DFT results

SevenNet-l3i5+D3(BJ) (machine-learned potential) predicts that CdGa$_{2}$HfO$_{6}$ (space group P-3m1, #164) has a modulus of rigidity (Hill average) of 53.47 GPa, a VRH-averaged elastic modulus E of 144.8 GPa, a C11 of 213.3 GPa, a C12 of 113.0 GPa, a C13 of 148.6 GPa and a C33 of 269.4 GPa. DFT-PBEsol gives LaIrP (space group I4$_{1}$md, #109) a phonon contribution to the basal-plane electrical resistivity at 300 K of 125.6 μΩ cm, a phonon contribution to the c-axis resistivity at 300 K of 117.4 μΩ cm, a total EPC strength λ of 0.910 and an electron mean free path λ (300 K) of 1.804 nm. In experiments on it, the electron–phonon coupling constant is 0.67. DFT-r2SCAN gives TaRu$_{2}$Cu (space group I-4m2, #119) a density of electronic states g(E) within roughly 0.2 eV on either side of the Fermi level of 1.161 states/eV per atom, an average v$_{F}$ of 2.337 10⁵ m/s, an orientationally averaged unscreened plasma frequency of 4.030 eV, an in-plane Drude plasma frequency of 4.212 eV, an intraband plasma energy for polarisation parallel to the c axis of 3.638 eV and a direction-averaged resistivity scaling figure of merit (ρ$_{0λ}$) of 9.652 10⁻¹⁶ Ω m². DFT-HSE06 predicts that RbBa$_{2}$TaO$_{5}$ (space group Immm, #71) (cell parameters taken from RbSr$_{2}$TaO$_{5}$) has a calculated E$_{gap}$ of 4.97 eV. LC-ωPBE gives Zn$_{3}$HgW$_{2}$O$_{8}$ (space group P1, #1) (-1.2% uniaxial strain parallel to [001]) a calculated E$_{g}$ (direct) of 6.383 eV. BEEF-vdW predicts that PdNiSi (space group P4/nmm, #129) has an average volume per atom of 13.0 Å^3/atom. DFT-r2SCAN predicts that Sn3C5 (space group P-43m) has a softest optical mode frequency at q = 0 (negative if unstable) of 150.0 cm⁻¹. DFT-PBEsol predicts that HfIr$_{2}$In (space group P4/mmm, #123) has a direction-averaged resistivity scaling figure of merit (ρ$_{0λ}$) of 15.38 10⁻¹⁶ Ω m², a (ρλ)_ab of 44.48 10⁻¹⁶ Ω m², a ρλ product along [001] of 6.664 10⁻¹⁶ Ω m², a Poisson's ratio (Voigt–Reuss–Hill average) of 0.321, a longitudinal wave speed c$_{L}$ in a polycrystal of 4.487 km/s and a transverse elastic wave velocity in the polycrystal of 2.304 km/s. DFT-HSE06 predicts that Y$_{2}$MoAl$_{3}$ (space group R-3m, #166) (cell parameters taken from Sc$_{2}$MoAl$_{3}$) has a density of electronic states g(E) within roughly 0.2 eV on either side of the Fermi level of 0.508 states/eV per atom. PET-OMat-S (machine-learned potential) predicts that KNiF$_{2}$Cl$_{2}$ (space group P4/mmm, #123) (cell parameters taken from KTiF$_{2}$Cl$_{2}$) has a softest optical mode frequency at q = 0 (negative if unstable) of 69.06 cm⁻¹. DFT (LDA) predicts that L10 VPt ((100) in-plane biaxial strain of +3%) has a density of electronic states g(E) within roughly 0.2 eV on either side of the Fermi level of 0.743 states/eV per atom, an average v$_{F}$ of 4.458 10⁵ m/s, an E$_{strained}$ − E$_{unstrained}$ of 46.41 meV per atom and a ⟨σ$_{∥}$⟩ (tension positive) of 17.42 GPa. r2SCAN+D3(BJ)+SOC gives Ti$_{2}$TaRe$_{3}$ (space group P3m1, #156) an average volume per atom of 15.2 Å^3/atom. DFT-r2SCAN predicts that Rb$_{2}$AuI (space group R3m, #160) has an E$_{f}$ of -1.03 eV per atom. rVV10 gives Ga2AlB2N5 (space group Imm2) (at 6 GPa) an average volume per atom of 8.9 Å^3/atom. DFT-r2SCAN gives ZnAl (space group R-3m, #166) a density of electronic states g(E) within roughly 0.2 eV on either side of the Fermi level of 0.310 states/eV per atom, an orientationally averaged unscreened plasma frequency of 10.40 eV, an in-plane Drude plasma frequency of 9.989 eV, an intraband plasma energy for polarisation parallel to the c axis of 11.19 eV, a direction-averaged resistivity scaling figure of merit (ρ$_{0λ}$) of 6.955 10⁻¹⁶ Ω m² and a (ρλ)_ab of 7.338 10⁻¹⁶ Ω m². DFT (LDA) gives W$_{2}$Mo$_{2}$Ge$_{3}$Si$_{5}$ (space group P4mm, #99) an average volume per atom of 13.7 Å^3/atom.